First-principles data

r2SCAN meta-GGA run on cubic Al3Sc (Pm-3m, cubic), Fe on Sc's site at the coherent twin boundary on (111) finished: iron Bader net charge at the nearest site to the fault plane = -0.27 e, nearest-neighbor distance of Fe on the site nearest the fault plane = 2.797 angstrom, Q_Bader(Fe), far from the fault = -0.33 e, distance between Fe and its closest neighboring atom, far from the fault = 2.805 angstrom, relaxation volume at a bulk-like site far from the fault plane = -8.9 Å^3